Computed values

Co6PtNi (C2/m), +2.4% uniaxial strain along [100]; BEEF-vdW; calculated band gap 0.00 eV
Pd2TeSeS2 (P1); PBEsol; calculated band gap 0.00 eV
OsCoSn4 (I422); PBEsol; calculated band gap 0.00 eV
C17H15NO4 (P1, no. 1), under 4.5 GPa pressure; PBEsol+D3(BJ); calculated band gap 2.15 eV
Zr3Nb3N4O6 (Amm2); PBEsol+DMFT; calculated band gap 0.00 eV
YbCo2Ga2 (I4/mmm); HSE06; calculated band gap 0.00 eV
ordered Sn0.5Ge0.5Se (Pmn2_1, no. 31), under uniaxial strain of +1% in the [100] direction; GW (G₀W₀@PBEsol); calculated band gap 0.85 eV
SrS3 (Aea2), +1.2% biaxial strain in the (001) plane; PBEsol; calculated band gap 0.86 eV
AuBrS2 (C222_1, no. 20); DD-r2SCANH; calculated band gap 1.73 eV
C4H8I4Sn (P-42_1c, no. 114), under biaxial strain of +1.5% in the (110) plane; r2SCAN+D3(BJ); calculated band gap 3.34 eV
CSe2 (carbon diselenide) (R-3c, no. 167), under 1 GPa pressure; HSE06+D3; calculated band gap 2.84 eV
Co2NiSi2 (R3m, no. 160); HSE06; calculated band gap 0.00 eV
Al7Bi3As2Sb2 (R3m); PBEsol; calculated band gap 0.00 eV
AlCuGaY (Cmc2_1, no. 36); r²SCAN; calculated band gap 0.00 eV
HfZrZn12In2 (I4/mmm), on the lattice of HfZrPd12In2; HSE06; calculated band gap 0.00 eV
ordered Mg0.2Cd0.4Zn0.4O (P1, no. 1), under biaxial strain of -3% in the (001) plane; HSE06; calculated band gap 1.91 eV